We ran transition-state theory on r2SCAN+rVV10 on the reaction Si-O + HCl → Si-Cl + H-O of one molecule with one Si-O bond in amorphous Si40O70 (SiOₓ, x = 1.75) (single bond of length 1.65 Å chosen for a low saddle-point energy, nearest neighbours 3 O and 1 Si for the attacked Si and 2 Si for the leaving O, angle at the latter 135°) (remark: not checked against measurements; the glass is a bond-switching model; rough, as the saddle's unstable mode wasn't resolved; no tunnelling or back reaction) and found that its log10 prefactor (s⁻¹, incl. ZPE term, 900 °C) is 11.9.
When Al(Ga)-Mg(Ga) in GaN (charge -1, atom: Al with 4 N at 1.85 to 1.91 Å, part of the defect) is calculated with HSE06 ΔSCF on r2SCAN geometries (remark: such values missed their lab check, which had only other elements), the Al 2p core-level shift with respect to Al_Ga in the 0 charge state is -0.54 eV.
When vacancy-mediated migration of palladium in cubic TaC (space group Fm-3m, cubic) (occupying the C lattice site, associated with a missing C atom) is calculated with optB86b-vdW on r2SCAN geometries (remark: not checked against measurements; activation energies built on it missed their lab check), the 3D migration barrier is 3.27 eV and the E_saddle,max (solute hops) − E_min (solute–vacancy pair) is 2.81 eV.
When the recoil ejection of H from the surface of hydroxylated α-Al2O3(0001), with 15.3 bridging OH per nm² (kick along the outward normal to the H atom, which has 1 H-O bond to the surface and is outermost, 1.37 nm² cell at 0 K, one trajectory after a recoil of 5.321 eV) is calculated with r2SCAN molecular dynamics, the pull-back force on H at 1.87 fs is 5.86 eV/Å, the pull-back force on H at 4.96 fs is 1.90 eV/Å, the pull-back force on H at 10.49 fs is 0.31 eV/Å, the pull-back force on H at 17.9 fs is 0.07 eV/Å and the pull-back force on H at 26.05 fs is 0.03 eV/Å.
When a Si vacancy near the SiO2/Si0.75Ge0.25(110) interface (Si0.75Ge0.25 strained to Si) (0.8 Å into Si0.75Ge0.25 from interface no. 2, site having 1 O and 3 Si atoms as bonding partners) is calculated with HISS (remark: one site in one model; includes a wider rearrangement of the stack; not converged with the cell's size; the same calculation in HSE06 missed its lab check), the defect effective U parameter centered on charge state -1 is 0.77 eV.
We ran HSE06 on r2SCAN+rVV10 geometries on polar Pca2₁ HfO2 with cation-site fractions of 6.25% Ba and 12.5% Nb (stress-free, single Hf26Nb4Ba2O64 special quasirandom structure, collective polarization reversal through the nonpolar tetragonal intermediate) (remark: not checked against measurements) and found that its polarization switching barrier is 39.7 meV per formula unit.
We ran r2SCAN+rVV10 on the band of the bend of OH bonded to Si (mixed with the Si-O stretch of OH bonded to Si; the 2nd highest in wavenumber of 3 such; one mode per cell) at the reacting site before the step O-H* + O-Hf(OH)3* → (O)2Hf(OH)2* + H2O (earlier: HfCl4 binds at O-H and loses Cl as HCl, then H2O replaces the grafted group's Cl with OH, releasing HCl (three times)) on amorphous SiO2 with 4.1 OH/nm² (slab model with a cell area of 1.5 nm²) (remark: one small patch, and a learned potential made the glass) and found that its fraction of the band's vibrational character from the assigned motion is 45 %.
We ran PBEsol ΔSCF on r2SCAN+rVV10 geometries on an O atom (bonded to C and Hf; one of 4 alike) of intact adsorbed Hf(OEt)4 on β-Si3N4(0001) with 6.0 NH2 and 6.0 NH per nm² (coverage 0.67 per nm²) (remark: not checked against measurements) and found that its core-level O 1s binding-energy shift (relative to O bonded to C and Hf in gaseous Hf(OEt)4, a mean over 4 such atoms) is -1.46 eV.
We ran HSE06 on a •N≡Si2Ga dangling bond with an added H, near the interface of Si3N4 on polar-face GaN (interface 1, GaN (0001) (Ga face)/amorphous Si3N4, d = 1.4 Å into the Si3N4) (remark: one site in one model; a lower structure may be missing; not checked against measurements) and found that its BE w.r.t. free H atom (positive = bound, midgap E_F in GaN) is 3.80 eV and its E_bind(H) (isolated-atom reference, exothermic positive, E_F = E_CBM of GaN) is 2.20 eV.
When Ga(Si)-Ni(i) in Si (charge 0, spin 1/2, about Cs symmetry, nucleus: Si with 4 Si at 2.34 to 2.36 Å, 4.47 Å from the atom with the most spin, mean of 2 alike) is calculated with HSE06 (remark: the isotropic part lacks core polarization), the ²⁹Si Fermi contact term is -7.50 MHz and the axial component b of the ²⁹Si hyperfine tensor (A∥ = a + 2b) is -1.92 MHz.
When W on Hf's site next to a vacancy of Zr in HfZrO4 (space group Pc) (polar orthorhombic phase, Hf and Zr in alternate (001) planes, charge -3, spin 1/2, about C1 symmetry, nucleus: O with 1 W at 2.09 Å, 2 Zr at 2.14 to 2.38 Å and 1 Hf at 2.23 Å, 2.09 Å from the atom with the most spin) is calculated with HSE06, the ¹⁷O isotropic hyperfine coupling constant is 0.11 MHz, the uniaxial hyperfine constant b of the oxygen-17 nucleus (A∥ = a + 2b) is -5.08 MHz, the oxygen-17 quadrupole coupling constant (QCC) is -1.73 MHz, the η_EFG is 0.59, the N↑ − N↓ in the atom's Voronoi cell is 0.043 electrons and the spin-up minus spin-down p occupation in the atom's PAW sphere is 0.013 electrons.
We ran one-shot HSE06 on r2SCAN+rVV10 orbitals and geometries on a free-standing (110) film of 8 cation layers cut from monoclinic (P21/c) HfO2 (with 3 HCl taken up on each face per 38 Å² cell) (remark: not checked against measurements; sensitive to the arrangement of H; the k-mesh can miss a band edge) and found that its EA (bulk band edge, mean of both faces) is 3.79 eV.